formula & space group & case & theory & remark & result \\
\hline
the reaction Ru(cymene)(tmm)* → Ru(cyclo[C(C(CH3)2)CHCHC(CH3)CHCH])(tmm)* + H* on Ru(0001) precovered with 10.1 H per nm² & - & 1.59 nm² cell, cymene: p-cymene, tmm: trimethylenemethane & harmonic transition-state theory on rev-vdW-DF2 & this method missed its lab check on clean surfaces' barriers; the search may have missed a lower arrangement of the layer; any barrier to entering the layer is left out; may be too fast, as any rise to the separated fragments isn't counted & log₁₀ of the reaction probability per gas-surface collision at 300 °C, without blocking by the layer 0.0 \\
W & Im-3m & randomly placed Cl atoms on W sites, 6.0 per 100 lattice sites, atoms at rest, averaged over directions & PBEsol + Kubo-Greenwood & spin-orbit coupling, which is left out, would probably raise it; many defects may have changed form on relaxing & residual resistivity ρ_0 66.0 μΩ cm; ρ_res/c (c = defect concentration) 11 μΩ cm per % of sites \\
H2(ads) on Ir(100) & - & - & optB88-vdW//rev-vdW-DF2 & the same calculation in rev-vdW-DF2 missed its lab check; some starts fell apart, so it may be short-lived & surface binding energy of the adsorbate, E_b (negative if bound) -0.06 eV \\
the reaction Co(tmeda)Cl2* → Co(CH3N(CH3)CH2CHN(CH3)CH3)Cl2* + H* on Si-terminated CoSi2(111) precovered with 5.4 CH3 per nm² & - & 1.49 nm² cell, tmeda: tetramethylethylenediamine & optB88-vdW//rev-vdW-DF2 & the same calculation in rev-vdW-DF2 missed its lab check on clean surfaces' barriers; the surface itself rearranges; any barrier to entering the layer is left out; only an estimate, as no saddle converged & transition-state energy referenced to the vapour-phase reactant -1.15 eV \\